Calculations on Hf3TaO (space group Pm-3m, No. 221) with MACE-MPA-0 (machine-learned potential) (remark: without LO-TO splitting) yield a highest Γ-point phonon frequency of 449 cm^-1.

Calculations on HfTiIr2Ag2Ga2 (space group P-4m2, No. 115) with r2SCAN+SOC (remark: doubtful: it includes the strain energy of another functional's geometry) yield an enthalpy of formation of -0.41 eV atom⁻¹.

Calculations on Zr4RhGa (space group I422, No. 97) with GGA-PBEsol yield an enthalpy of formation of -0.53 eV atom⁻¹.

Calculations on L12 Fe3Ga (space group Pm-3m) (+3% shear strain between [001] and [110]) with PET-OMat-S (machine-learned potential) (remark: without LO-TO splitting) yield a highest Γ-point phonon frequency of 283 cm^-1.